Computed values

Co segregated at the Σ7 (321)[-111] symmetric tilt grain boundary in fcc Rh, 0.81 nm² per solute atom
functional: DFT (PBEsol)
remark: the same calculation in r2SCAN missed its lab check
E_seg,min (from a bulk Rh substitutional site, negative if bound): -0.33 eV

Ti at the coincidence interface of Rh(111) with N-terminated TiN(111), substituting on the most open Rh site, one solute atom per 1.00 nm², matched at 16:13 surface cells, rotated by 13.9°, TiN strained by -0.4% and -0.4%
functional: r2SCAN meta-GGA
remark: not checked against measurements; an idealized interface, with no sites tried inside the TiN
energy change on moving the solute from a substitutional site in bulk Rh to the segregation site: -0.10 eV